Computed values

crystal, case, theory, remark, result
zinc blende BeO with Mg on 50% of the cation sites, "stress-free, one quasi-random Be24Mg24O48 cell", LDA, the same calculation in HSE06 missed its lab check, theoretical band gap (counting any defect levels) 4.61 eV
Mg-Ti co-doped wurtzite AlN with 8.33% Mg and 8.33% Ti on the cation sites, "(0001) film, -1% biaxial strain, one Al40Mg4Ti4N48 SQS, lowest-barrier unconstrained switching path found, 48 f.u.", HSE06 on r2SCAN+rVV10 geometries, -, theoretical band gap (at the transition state) 3.17 eV
rutile TiO2 with 1 In for Ti and 1 interstitial H in 16 formula units, "lowest arrangement found, stress-free, space group P1", DD-PBE0 on r2SCAN+rVV10 geometries, not checked against measurements; the rutile cell can't hold a distortion that may lower it, theoretical band gap 3.20 eV
"antipolar orthorhombic (Pbca) HfO2 doped with 6.25 cat.% Lu, charge-compensated by oxygen vacancies on 1.56% of the O sites", "Hf30Lu2O63 SQS supercell, one configuration, matched to the polar phase's (111) plane at 0% biaxial strain, own lowest-energy orientation", HSE06 on r2SCAN+rVV10 geometries, not checked against measurements, theoretical band gap (counting any defect levels) 5.08 eV
wurtzite Zn0.67Mg0.33O with aluminum substituted on 4.17% of cation sites and a compensating cation-vacancy concentration of 2.08% of cation sites, "fully relaxed, single Zn29Mg16Al2O48 SQS", HSE06 on r2SCAN+rVV10 geometries, this method missed its lab check, theoretical band gap (counting any defect levels) 2.83 eV
rutile TiO2 with 1 Ti replaced by C in a supercell of 16 formula units, "σ = 0, space group Cm (No. 8)", DD-PBE0 on r2SCAN+rVV10 geometries, not checked against measurements, theoretical band gap 3.28 eV
monolayer of SnS-type Ge2STe whose upper sublayer holds Ge and S and whose lower sublayer holds Ge and Te, after relaxation of an initially polar structure, r²SCAN, not checked against measurements; another form is lower than the polar one, theoretical band gap 1.40 eV
AbbA BaaB stacking of GaSe-type In2SSe (Se-In-In-S from the bottom) on GaSe-type In2SSe (S-In-In-Se from the bottom), "registry given bottom first, anions in caps", optB86b-vdW, not checked against measurements, theoretical band gap 1.15 eV
Y-substituted polar orthorhombic HfO2 with Y on 6.25% of cation sites and 1.56% of the O sites vacant to compensate it, "Hf30Y2O63 SQS supercell, one configuration, matched to the polar phase's (111) plane at +3% biaxial strain, own lowest-energy orientation", r2SCAN+rVV10, not checked against measurements, theoretical band gap (counting any defect levels) 3.97 eV
B3-type Zn0.67Mg0.33O:Al with cation-site occupancies of 12.5% Al and 6.25% compensating vacancies, "fully relaxed, single Zn23Mg16Al6O48 SQS", r²SCAN, the same calculation in HSE06 missed its lab check, theoretical band gap (counting any defect levels) 1.90 eV
anatase TiO2 with 4 Ti replaced by P and 1 Ti vacancy per 16 f.u., "most stable arrangement identified, P1 cell fully relaxed at 0 GPa", GGA-PBEsol, not checked against measurements, theoretical band gap 2.55 eV
rock-salt GaN co-doped with 25 at.% Zn and 8.33 at.% W (cation basis), "fully relaxed, single Ga32Zn12W4N48 SQS", HSE06 on r2SCAN+rVV10 geometries, this method missed its lab check, theoretical band gap (counting any defect levels) 2.05 eV